Computed values

amorphous SiO2 carrying 2.1 O-bound trimethylsilyl groups and 2.1 OH on each square nanometer, etch step (*O)3Si(OSi(CH3)3) + HF(g) + HF(g) → (*O)3SiF + HF(g) + Si(CH3)3(OH)(g) (HF replacing OSi(CH3)3, with a second HF as the proton's relay), at the Si that starts bonded to O at 1.59, O at 1.61, O at 1.65 and O at 1.65 Å, whose 1.59 Å bond breaks, 1.45 nm² cell; r2SCAN+rVV10 (remark: one patch of a glass that a learned potential made; one site of one small amorphous model); zero-point correction to the activation barrier (from the adsorbed state) -0.07 eV; zero-point correction to the transition-state energy (relative to the separated reactants) 0.08 eV; zero-point correction to the co-adsorption energy of both molecules before reaction 0.16 eV
Ge(111) bearing one H per top Ge atom, following adsorption of 2.4 HCl per nm², removal of one surface atom as GeH3(g), 1.25 nm² cell; rev-vdW-DF2//r2SCAN+rVV10 (remark: not checked against measurements; a rebuilt layer, which a real surface needn't reach; an upper bound); removal energy (at the easiest site found, with any ligands taken from the surface) 2.70 eV
substitutional F on the O site in amorphous Ga-Zn-O (Ga:Zn = 2:1), at an O site originally bonded to Ga at 1.82 Å, Ga at 1.95 Å, Zn at 1.98 Å, Fermi level at the conduction band minimum, against ½F2 and ½O2; DFT (r2SCAN) (remark: a learned potential made the glass; not checked against measurements; one site in one model; includes a lasting rearrangement of the glass); formation energy (charge -1) 0.35 eV
monoclinic HfO2 (space group P21/c), Ca on Hf's site next to S on O's site, in its lowest form at each charge; hybrid DFT (HSE06) (remark: not checked against measurements); transition level above valence band (0/-2) 2.75 eV; pressure coefficient of the transition level's height above the valence band (0/-2) -14 meV/GPa; pressure coefficient of the transition level's depth below the conduction band (0/-2) 15 meV/GPa
gas-phase reaction of Pt(CH3)2(cod) with Si2Cl6 giving Pt(SiCl3)(CH3)(cod) and SiCl3CH3, cod: 1,5-cyclooctadiene; transition-state theory with Eckart tunneling on PW6B95-D3(BJ)//ωB97X-D3(BJ) (remark: not checked against measurements; part of the path wasn't followed, so the barrier may be higher); log10 of the rate constant in cm³ molecule⁻¹ s⁻¹ (100 °C, high-pressure limit) -32.1; log10 of the rate constant in cm³ molecule⁻¹ s⁻¹ (200 °C, high-pressure limit) -28.9; log10 of the rate constant in cm³ molecule⁻¹ s⁻¹ (300 °C, high-pressure limit) -26.7; log10 of the rate constant in cm³ molecule⁻¹ s⁻¹ (400 °C, high-pressure limit) -25.2
non-crystalline In–Ga–Zn oxide with [In]:[Ga]:[Zn] = 3:1:1, O atom (bonded to 2 In and 1 Ga; 3.82 Å from the defect) at interstitial H (charge -1; as H on metal; nearest metals Zn at 1.6 Å, In at 1.9 Å, In at 3.0 Å, In at 3.4 Å and In at 3.5 Å); HSE06 on r2SCAN geometries (remark: such values missed their lab check; a learned potential made the glass; usually not the lowest form at this charge); quadrupole coupling C_Q of ¹⁷O 5.03 MHz
InN(000-1) with adsorbed H, reaction Ga(CH3)3(g) + H* → Ga(CH3)2* + CH4(g) (exchange with a surface group; the molecule's C atom bonds to the surface group's H atom, and the rest of the molecule stays on the surface) at a surface N atom, H on three top atoms in four, 1.30 nm² cell; r2SCAN+rVV10; zero-point correction to the activation barrier (from the adsorbed state) -0.14 eV; zero-point correction to the transition-state energy (relative to the separated reactants) -0.08 eV; zero-point correction to the adsorption energy before reaction 0.06 eV; zero-point correction to the reaction energy (from the separated reactants to the separated products) -0.01 eV
non-crystalline In–Ga–Zn oxide with [In]:[Ga]:[Zn] = 1:4:1, O atom (bonded to 1 In and 2 Ga; 3.84 Å from the defect) at an O vacancy (charge +2; the missing O was bonded to 2 Ga and 1 Zn; nearest metals Ga at 1.9 Å, Zn at 2.1 Å, Ga at 2.6 Å, Ga at 3.4 Å and Ga at 3.4 Å); LAK on r2SCAN geometries (remark: such values missed their lab check; a learned potential made the glass; includes a lasting rearrangement of the glass; the sign means little, as η is near 1); quadrupole coupling C_Q of ¹⁷O -2.32 MHz
trimolybdenum silicide (space group Pm-3n, #223), point defect Rh(Mo); RPBE on r2SCAN geometries (remark: not checked against measurements); solution energy (against bulk Rh and bulk Mo) 0.63 eV
monoclinic zirconium oxide, point defect Hg(Zr), charge -1, spin 1/2, about C1 symmetry, nucleus: O with 3 Zr at 2.15 to 2.25 Å and 1 Hg at 2.22 Å, 4.37 Å from the atom with the most spin; hybrid DFT (HSE06) (remark: this charge is never the stable one); net p spin on the atom (in its PAW sphere) 0.076 electrons
wurtzite aluminium nitride (space group P63mc, #186), B(Al)–Mg(Al) pair, charge +1, spin 1, about Cs symmetry, nucleus: Mg with 4 N at 1.99 to 2.35 Å, part of the defect, 2.88 Å from the atom with the most spin; PBEsol on HSE06 geometries (remark: the isotropic part lacks core polarization); isotropic ²⁵Mg hyperfine coupling a 1.95 MHz; axial ²⁵Mg hyperfine coupling b (A∥ = a + 2b) -0.51 MHz
HCHO(ad) → CH2(ad) + O(ad) on EtCp/Ir(111) (EtCp precoverage 1.9 × 10¹⁴ cm⁻²), 1.61 nm² cell; harmonic transition-state theory on rev-vdW-DF2 (remark: this method missed its lab check on clean surfaces' barriers; any barrier to entering the layer is left out); log10 of the reaction probability per collision from the gas (300 °C, if the layer doesn't block it) -4.2